* gas-phase reaction Al(CH3CH(CH3)O)(CH3)2 + Si(OOH)(OSiH3)3 → Al(OOSi(OSiH3)3)(CH3CH(CH3)O)(CH3) + CH4, second reactant: a molecular model of a hydroperoxide; surface modeled: silica: transition-state theory with Eckart tunneling on r2SCAN-D4//ωB97X-D3(BJ) (remark: not checked against measurements; another of the model's groups binds in the highest saddle, which may lie too low; overstated, as the saddle lies below the reactants) log10 rate constant (cm3 molecule-1 s-1, 100 °C, high-P limit) -13.8, log10 rate constant (cm3 molecule-1 s-1, 200 °C, high-P limit) -15.0, log10 rate constant (cm3 molecule-1 s-1, 300 °C, high-P limit) -15.6, log10 rate constant (cm3 molecule-1 s-1, 400 °C, high-P limit) -16.1
* gas-phase oxidative addition WCp2 + NH3 → WH(NH2)Cp2: transition-state theory with Eckart tunneling on r2SCAN-D4//ωB97X-D3(BJ) (remark: the same calculation in ωB97M-V missed its lab check on rates; needs a change of spin, so may be far slower; may be far slower at low pressure; strong spin-orbit coupling is left out) log10 of the HPL rate coefficient (cm³ molecule⁻¹ s⁻¹) on the singlet PES at 100 °C -17.5, log10 of the HPL rate coefficient (cm³ molecule⁻¹ s⁻¹) on the singlet PES at 200 °C -16.8, log10 of the HPL rate coefficient (cm³ molecule⁻¹ s⁻¹) on the singlet PES at 300 °C -16.3, log10 of the HPL rate coefficient (cm³ molecule⁻¹ s⁻¹) on the singlet PES at 400 °C -15.8
* gas-phase reaction Mo(MeCp)(CO)2(NO) + Si(NH2)4 → Mo(NH2)(CO)2(NO) + Si(NH2)3(cyclo[C(CH3)CHCHCHCH]), second reactant: a molecular model of an amino group; surface modeled: silicon nitride: transition-state theory with Eckart tunneling on ωB97M-V//ωB97X-D3(BJ) (remark: not checked against measurements; in ωB97M-V at 300 °C it's limited by the products' separation, so only an upper bound; another of the model's groups binds in the highest saddle, which may lie too low) log10 rate constant (cm3 molecule-1 s-1, 100 °C, high-P limit) -45.8, log10 rate constant (cm3 molecule-1 s-1, 200 °C, high-P limit) -37.6, log10 rate constant (cm3 molecule-1 s-1, 300 °C, high-P limit) -32.4, log10 rate constant (cm3 molecule-1 s-1, 400 °C, high-P limit) -29.9
* gas-phase ligand exchange SiH(N(CH3)2)3 + AlH3 → SiH2(N(CH3)2)2 + AlH2(N(CH3)2): transition-state theory with Eckart tunneling on PW6B95-D3(BJ)//ωB97X-D3(BJ) (remark: not checked against measurements; overstated, as the saddle lies below the reactants) log10 rate constant (cm3 molecule-1 s-1, 100 °C, high-P limit) -9.4, log10 rate constant (cm3 molecule-1 s-1, 200 °C, high-P limit) -9.3, log10 rate constant (cm3 molecule-1 s-1, 300 °C, high-P limit) -9.5, log10 rate constant (cm3 molecule-1 s-1, 400 °C, high-P limit) -10.0
* the gas-phase ligand exchange In(CH3)3 + SiH(CH3)3 → InH(CH3)2 + Si(CH3)4: transition-state theory with Eckart tunneling on r2SCAN-D4//ωB97X-D3(BJ) (remark: not checked against measurements) log10 rate constant (cm3 molecule-1 s-1, 100 °C, high-P limit) -33.3, log10 rate constant (cm3 molecule-1 s-1, 200 °C, high-P limit) -29.6, log10 rate constant (cm3 molecule-1 s-1, 300 °C, high-P limit) -27.1, log10 rate constant (cm3 molecule-1 s-1, 400 °C, high-P limit) -25.4
* the gas-phase oxidative addition Pt(acac)2 + H2O → PtH(acac)2(OH), acac: acetylacetonate: transition-state theory with Eckart tunneling on PW6B95-D3(BJ)//ωB97X-D3(BJ) (remark: the same calculation in ωB97M-V missed its lab check on rates; may be far slower at low pressure) log10 rate constant (cm3 molecule-1 s-1, 100 °C, high-P limit) -41.4, log10 rate constant (cm3 molecule-1 s-1, 200 °C, high-P limit) -35.5, log10 rate constant (cm3 molecule-1 s-1, 300 °C, high-P limit) -31.5, log10 rate constant (cm3 molecule-1 s-1, 400 °C, high-P limit) -28.7
* gas-phase ligand exchange Ni(CH2CHCH2)Cp + SiH2Cl2 → NiCpCl + SiH2ClCH2CHCH2: transition-state theory with Eckart tunneling on PW6B95-D3(BJ)//ωB97X-D3(BJ) (remark: not checked against measurements; needs a change of spin, so may be far slower) log10 of the HPL rate coefficient (cm³ molecule⁻¹ s⁻¹) on the triplet PES at 100 °C -24.9, log10 of the HPL rate coefficient (cm³ molecule⁻¹ s⁻¹) on the triplet PES at 200 °C -22.7, log10 of the HPL rate coefficient (cm³ molecule⁻¹ s⁻¹) on the triplet PES at 300 °C -21.2, log10 of the HPL rate coefficient (cm³ molecule⁻¹ s⁻¹) on the triplet PES at 400 °C -20.2
* the gas-phase ligand exchange TiF4 + SiH2Cl2 → TiHF3 + SiHCl2F: transition-state theory with Eckart tunneling on CCSD(T)//ωB97X-D3(BJ) (remark: not checked against measurements; its basis overbinds saddles with such heavy atoms, so the barrier is probably too low) log10 rate constant (cm3 molecule-1 s-1, 100 °C, high-P limit) -27.4, log10 rate constant (cm3 molecule-1 s-1, 200 °C, high-P limit) -24.6, log10 rate constant (cm3 molecule-1 s-1, 300 °C, high-P limit) -22.8, log10 rate constant (cm3 molecule-1 s-1, 400 °C, high-P limit) -21.6
* ligand-exchange pathway from NbCl$_{5}$ + Si$_{2}$H$_{6}$ to NbHCl$_{4}$ + SiH$_{3}$SiH$_{2}$Cl in the gas phase: transition-state theory with Eckart tunneling on PBE0-D3(BJ)//ωB97X-D3(BJ) (remark: not checked against measurements) log10 rate constant (cm3 molecule-1 s-1, 100 °C, high-P limit) -23.2, log10 rate constant (cm3 molecule-1 s-1, 200 °C, high-P limit) -21.3, log10 rate constant (cm3 molecule-1 s-1, 300 °C, high-P limit) -20.1, log10 rate constant (cm3 molecule-1 s-1, 400 °C, high-P limit) -19.2
* oxidative addition reaction MoI$_{4}$ + NH$_{3}$ → MoH(NH$_{2}$)I$_{4}$ in the gas phase: transition-state theory with Eckart tunneling on PW6B95-D3(BJ)//ωB97X-D3(BJ) (remark: the same calculation in ωB97M-V missed its lab check on rates; needs a change of spin, so may be far slower; may be far slower at low pressure) log10 of the HPL rate coefficient (cm³ molecule⁻¹ s⁻¹) on the singlet PES at 100 °C -35.2, log10 of the HPL rate coefficient (cm³ molecule⁻¹ s⁻¹) on the singlet PES at 200 °C -30.6, log10 of the HPL rate coefficient (cm³ molecule⁻¹ s⁻¹) on the singlet PES at 300 °C -27.6, log10 of the HPL rate coefficient (cm³ molecule⁻¹ s⁻¹) on the singlet PES at 400 °C -25.4
* gas-phase reaction HCl + SiH(NH2)3 → H2 + SiCl(NH2)3, second reactant: a molecular model of a hydride on nitride; surface modeled: silicon nitride: transition-state theory with Eckart tunneling on PW6B95-D3(BJ)//ωB97X-D3(BJ) (remark: not checked against measurements) log10 rate constant (cm3 molecule-1 s-1, 100 °C, high-P limit) -25.4, log10 rate constant (cm3 molecule-1 s-1, 200 °C, high-P limit) -22.9, log10 rate constant (cm3 molecule-1 s-1, 300 °C, high-P limit) -21.2, log10 rate constant (cm3 molecule-1 s-1, 400 °C, high-P limit) -20.0
* the gas-phase reaction NH3 + Si(OH)(OSiH3)3 → H2O + Si(NH2)(OSiH3)3, second reactant: a molecular model of a lone silanol; surface modeled: silica: transition-state theory with Eckart tunneling on PBE0-D3(BJ)//ωB97X-D3(BJ) (remark: not checked against measurements) log10 rate constant (cm3 molecule-1 s-1, 100 °C, high-P limit) -33.3, log10 rate constant (cm3 molecule-1 s-1, 200 °C, high-P limit) -29.4, log10 rate constant (cm3 molecule-1 s-1, 300 °C, high-P limit) -26.9, log10 rate constant (cm3 molecule-1 s-1, 400 °C, high-P limit) -25.0
* the gas-phase insertion SiHCl3 + SiH2 → SiH3SiCl3: transition-state theory with Eckart tunneling on r2SCAN-D4//ωB97X-D3(BJ) (remark: the same calculation in ωB97M-V missed its lab check on rates; part of the path wasn't followed, so the barrier may be higher; overstated, as the saddle lies below the reactants; may be far slower at low pressure) log10 rate constant (cm3 molecule-1 s-1, 100 °C, high-P limit) -9.5, log10 rate constant (cm3 molecule-1 s-1, 200 °C, high-P limit) -10.0, log10 rate constant (cm3 molecule-1 s-1, 300 °C, high-P limit) -10.5, log10 rate constant (cm3 molecule-1 s-1, 400 °C, high-P limit) -10.8
* gas-phase protolysis Rh(cod)Cp + HI → Rh(cod)I + CpH, cod: 1,5-cyclooctadiene: transition-state theory with Eckart tunneling on r2SCAN-D4//ωB97X-D3(BJ) (remark: the same calculation in ωB97M-V missed its lab check on rates) log10 rate constant (cm3 molecule-1 s-1, 100 °C, high-P limit) -18.0, log10 rate constant (cm3 molecule-1 s-1, 200 °C, high-P limit) -17.1, log10 rate constant (cm3 molecule-1 s-1, 300 °C, high-P limit) -16.5, log10 rate constant (cm3 molecule-1 s-1, 400 °C, high-P limit) -16.1
* ligand-exchange pathway from Al(CH$_{3}$)$_{2}$Cl + SiCl$_{4}$ to Al(CH$_{3}$)Cl$_{2}$ + SiCl$_{3}$CH$_{3}$ in the gas phase: transition-state theory with Eckart tunneling on PBE0-D3(BJ)//ωB97X-D3(BJ) (remark: not checked against measurements) log10 rate constant (cm3 molecule-1 s-1, 100 °C, high-P limit) -27.0, log10 rate constant (cm3 molecule-1 s-1, 200 °C, high-P limit) -24.6, log10 rate constant (cm3 molecule-1 s-1, 300 °C, high-P limit) -22.9, log10 rate constant (cm3 molecule-1 s-1, 400 °C, high-P limit) -21.8
* gas-phase conversion of ZrCl$_{4}$ to Zr(CH$_{3}$O)Cl$_{3}$ via protonolysis by CH$_{3}$OH with release of HCl: transition-state theory with Eckart tunneling on PW6B95-D3(BJ)//ωB97X-D3(BJ) (remark: the same calculation in ωB97M-V missed its lab check on rates) log10 rate constant (cm3 molecule-1 s-1, 100 °C, high-P limit) -14.7, log10 rate constant (cm3 molecule-1 s-1, 200 °C, high-P limit) -14.5, log10 rate constant (cm3 molecule-1 s-1, 300 °C, high-P limit) -14.3, log10 rate constant (cm3 molecule-1 s-1, 400 °C, high-P limit) -14.2
* gas-phase ligand-exchange reaction RuCl2(CO)3 + AlH3 → RuHCl(CO)3 + AlH2Cl: transition-state theory with Eckart tunneling on r2SCAN-D4//ωB97X-D3(BJ) (remark: not checked against measurements; in ωB97M-V at 300 °C it's limited by collisions, so only an upper bound; overstated, as the saddle lies below the reactants; the pair may be trapped as a complex) log10 rate constant (cm3 molecule-1 s-1, 100 °C, high-P limit) -9.4, log10 rate constant (cm3 molecule-1 s-1, 200 °C, high-P limit) -9.3, log10 rate constant (cm3 molecule-1 s-1, 300 °C, high-P limit) -9.3, log10 rate constant (cm3 molecule-1 s-1, 400 °C, high-P limit) -9.2
* homogeneous gas-phase silylation step MoO$_{2}$Br$_{2}$ + SiHCl$_{3}$ → MoO$_{2}$(SiCl$_{3}$)Br + HBr: transition-state theory with Eckart tunneling on PW6B95-D3(BJ)//ωB97X-D3(BJ) (remark: not checked against measurements) log10 rate constant (cm3 molecule-1 s-1, 100 °C, high-P limit) -37.9, log10 rate constant (cm3 molecule-1 s-1, 200 °C, high-P limit) -33.0, log10 rate constant (cm3 molecule-1 s-1, 300 °C, high-P limit) -29.7, log10 rate constant (cm3 molecule-1 s-1, 400 °C, high-P limit) -27.4
* gas-phase silylation reaction AlCl3 + Si2H6 → Al(SiH3)Cl2 + SiH3Cl: transition-state theory with Eckart tunneling on CCSD(T)//ωB97X-D3(BJ) (remark: not checked against measurements; part of the path wasn't followed, so the barrier may be higher) log10 rate constant (cm3 molecule-1 s-1, 100 °C, high-P limit) -32.0, log10 rate constant (cm3 molecule-1 s-1, 200 °C, high-P limit) -28.2, log10 rate constant (cm3 molecule-1 s-1, 300 °C, high-P limit) -25.7, log10 rate constant (cm3 molecule-1 s-1, 400 °C, high-P limit) -24.0
* gas-phase abstraction reaction of NiCl$_{2}$ with CH$_{3}$ to give NiCl and CH$_{3}$Cl: transition-state theory with Eckart tunneling on ωB97M-V//ωB97X-D3(BJ) (remark: not checked against measurements; overstated, as the saddle lies below the reactants) log10 rate constant (cm3 molecule-1 s-1, 100 °C, high-P limit) -9.4, log10 rate constant (cm3 molecule-1 s-1, 200 °C, high-P limit) -9.6, log10 rate constant (cm3 molecule-1 s-1, 300 °C, high-P limit) -10.1, log10 rate constant (cm3 molecule-1 s-1, 400 °C, high-P limit) -10.4
* gas-phase reaction Hf(CH3)2Cp2 + Si(NH2)4 → Hf(CH3)(NH2)Cp2 + Si(CH3)(NH2)3, second reactant: a molecular model of an amino group; surface modeled: silicon nitride: transition-state theory with Eckart tunneling on r2SCAN-D4//ωB97X-D3(BJ) (remark: not checked against measurements; another of the model's groups binds in the highest saddle, which may lie too low) log10 rate constant (cm3 molecule-1 s-1, 100 °C, high-P limit) -30.9, log10 rate constant (cm3 molecule-1 s-1, 200 °C, high-P limit) -28.0, log10 rate constant (cm3 molecule-1 s-1, 300 °C, high-P limit) -26.1, log10 rate constant (cm3 molecule-1 s-1, 400 °C, high-P limit) -24.7
* the gas-phase abstraction WO2Cl2 + H → WO2Cl + HCl: transition-state theory with Eckart tunneling on CCSD(T)//ωB97X-D3(BJ) (remark: not checked against measurements; strong spin-orbit coupling is left out; its basis overbinds saddles with such heavy atoms, so the barrier is probably too low) log10 rate constant (cm3 molecule-1 s-1, 100 °C, high-P limit) -13.2, log10 rate constant (cm3 molecule-1 s-1, 200 °C, high-P limit) -12.6, log10 rate constant (cm3 molecule-1 s-1, 300 °C, high-P limit) -12.2, log10 rate constant (cm3 molecule-1 s-1, 400 °C, high-P limit) -11.9
* gas-phase reaction HfCpCl3 + B(OH)(OSiH3)2 → Hf(OB(OSiH3)2)Cl3 + CpH, second reactant: a molecular model of boron's hydroxyl; surface modeled: silica: transition-state theory with Eckart tunneling on PBE0-D3(BJ)//ωB97X-D3(BJ) (remark: not checked against measurements; another of the model's groups binds in the highest saddle, which may lie too low; part of the path wasn't followed, so the barrier may be higher) log10 rate constant (cm3 molecule-1 s-1, 100 °C, high-P limit) -26.3, log10 rate constant (cm3 molecule-1 s-1, 200 °C, high-P limit) -24.4, log10 rate constant (cm3 molecule-1 s-1, 300 °C, high-P limit) -23.1, log10 rate constant (cm3 molecule-1 s-1, 400 °C, high-P limit) -22.1
* gas-phase protolysis Rh(EtCp)(CO)2 + HI → RhI(CO)2 + EtCpH, EtCpH: 1-ethylcyclopentadiene: transition-state theory with Eckart tunneling on PBE0-D3(BJ)//ωB97X-D3(BJ) (remark: the same calculation in ωB97M-V missed its lab check on rates) log10 rate constant (cm3 molecule-1 s-1, 100 °C, high-P limit) -22.1, log10 rate constant (cm3 molecule-1 s-1, 200 °C, high-P limit) -20.3, log10 rate constant (cm3 molecule-1 s-1, 300 °C, high-P limit) -19.2, log10 rate constant (cm3 molecule-1 s-1, 400 °C, high-P limit) -18.3